With HSE06-D3(BJ)//r²SCAN+rVV10, we obtain for the reaction O-[C4H12NSi]* + MoO2Cl2 → O-MoOCl2(O[C4H12NSi])* at a full inhibitor layer of bis(dimethylamino)dimethylsilane (bound by SiMe2(NMe2)2 + H* → SiC4H12N* + C2H7N; 2.0 per nm²) on β-Si3N4(0001) with 6.0 OH and 6.0 NH per nm² (1.50 nm² cell) (remark: not checked against measurements; from a constrained structure, not a true saddle; the slab has a lower form) a ΔE‡ relative to the separated reactants of 1.94 eV and an activation energy E_a referenced to the adsorbed state of 2.61 eV.